Computed values

Within PBEsol, CaYLi₂Pb₂ [C2/m] is found to have a density of states within about 0.4 eV of the Fermi energy of 0.406 states/eV per atom.